First-principles data

gaseous RuI2(CO), name: carbonyldiiodoruthenium by CCSD(T)//ωB97X-D3(BJ) (remark: not checked against measurements; probably a little low, as the bonds to iodine come out too short) → electron affinity (vertical) 3.23 eV, vertical detachment energy (VDE) of the anion 3.41 eV
gaseous IrI(CO), name: carbonyliodoiridium by CCSD(T)//ωB97X-D3(BJ) (remark: not checked against measurements; a ground state's spin is unsure; probably a little low, as the bonds to iodine come out too short) → electron affinity (vertical) 3.24 eV
gaseous RuI2(CO)2, name: dicarbonyldiiodoruthenium by ωB97M-V//ωB97X-D3(BJ) (remark: not checked against measurements; probably a little low, as the bonds to iodine come out too short) → electron affinity (vertical) 2.36 eV, vertical detachment energy (VDE) of the anion 4.23 eV
gaseous CBr3I, name: tribromoiodomethane by r2SCAN-D4//ωB97X-D3(BJ) (remark: not checked against measurements) → electron affinity (vertical) 1.33 eV, AEA 2.18 eV, vertical detachment energy (VDE) of the anion 2.80 eV
gaseous TiF2Cl, name: chlorodifluorotitanium by CCSD(T)//ωB97X-D3(BJ) (remark: not checked against measurements; spin-contaminated) → electron affinity (vertical) 1.09 eV
gaseous [CuI]2, name: copper monoiodide dimer by CCSD(T)//ωB97X-D3(BJ) (remark: not checked against measurements; probably a little low, as the bonds to iodine come out too short) → electron affinity (vertical) 0.67 eV, anion vertical detachment energy (after anion rearrangement) 2.28 eV
gaseous RuI4, name: ruthenium tetraiodide by B2GP-PLYP-D3(BJ)//ωB97X-D3(BJ) (remark: not checked against measurements; spin-contaminated; probably a little low, as the bonds to iodine come out too short) → electron affinity (vertical) 2.62 eV
gaseous TaH2F, name: fluorodihydridotantalum by B2GP-PLYP-D3(BJ)//ωB97X-D3(BJ) (remark: not checked against measurements; spin-contaminated) → electron affinity (vertical) 0.51 eV
gaseous SnBrI3, name: bromotriiodotin by B2GP-PLYP-D3(BJ)//ωB97X-D3(BJ) (remark: not checked against measurements; probably a little low, as the bonds to iodine come out too short) → electron affinity (vertical) 1.77 eV, vertical detachment energy (VDE) of the anion 3.09 eV
gaseous Cr(CO)4, name: tetracarbonylchromium by ωB97M-V//ωB97X-D3(BJ) (remark: not checked against measurements) → electron affinity (vertical) 1.31 eV, AEA 1.51 eV, vertical detachment energy (VDE) of the anion 1.76 eV
gaseous ReO3(OMe), name: methoxotrioxorhenium by ωB97M-V//ωB97X-D3(BJ) (remark: not checked against measurements; unsure, as CCSD(T) disagrees) → electron affinity (vertical) 0.94 eV, vertical detachment energy (VDE) of the anion 2.39 eV
gaseous GeClI2, name: chlorodiiodogermyl radical by PBE0-D3(BJ)//ωB97X-D3(BJ) (remark: not checked against measurements; probably a little low, as the bonds to iodine come out too short) → electron affinity (vertical) 2.90 eV, vertical detachment energy (VDE) of the anion 3.99 eV
gaseous GaMeI, name: iodo(methyl)gallium by PBE0-D3(BJ)//ωB97X-D3(BJ) (remark: not checked against measurements; probably a little low, as the bonds to iodine come out too short) → electron affinity (vertical) 1.39 eV, vertical detachment energy (VDE) of the anion 2.34 eV
gaseous B(CF3)3, name: tris(trifluoromethyl)borane by PBE0-D3(BJ)//ωB97X-D3(BJ) (remark: not checked against measurements) → electron affinity (vertical) 2.23 eV, AEA 2.71 eV, vertical detachment energy (VDE) of the anion 3.25 eV
gaseous BHBr2, name: dibromoborane by CCSD(T)//ωB97X-D3(BJ) (remark: not checked against measurements) → electron affinity (vertical) 0.12 eV, AEA 0.58 eV, vertical detachment energy (VDE) of the anion 1.49 eV
gaseous RhOCl, name: chlorooxorhodium by CCSD(T)//ωB97X-D3(BJ) (remark: not checked against measurements; spin-contaminated) → electron affinity (vertical) 2.51 eV